Calculated properties

According to HSE06 hybrid DFT, triclinic Ag2AlSbSe4 (space group No. 1) has a calculated least direct gap of 1.72 eV, a calculated band gap with spin-orbit coupling of 1.31 eV and a calculated least direct gap with spin-orbit coupling of 1.61 eV.